| crystal | space group | functional | phonon contribution to the Helmholtz free energy (T = 50 K) [meV atom⁻¹] | phonon contribution to the Helmholtz free energy (T = 100 K) [meV atom⁻¹] | phonon contribution to the Helmholtz free energy (T = 200 K) [meV atom⁻¹] | phonon contribution to the Helmholtz free energy (T = 298 K) [meV atom⁻¹] | phonon contribution to the Helmholtz free energy (T = 600 K) [meV atom⁻¹] | phonon contribution to the Helmholtz free energy (T = 1000 K) [meV atom⁻¹] |
|---|---|---|---|---|---|---|---|---|
| La3(BO3)S3 | P-1, triclinic | r2SCAN meta-GGA | 60 | 58 | 44 | 21 | -86 | -282 |
| Cs2GeF6 | Fm-3m, cubic | r2SCAN meta-GGA | 46 | 41 | 21 | -8 | -135 | -361 |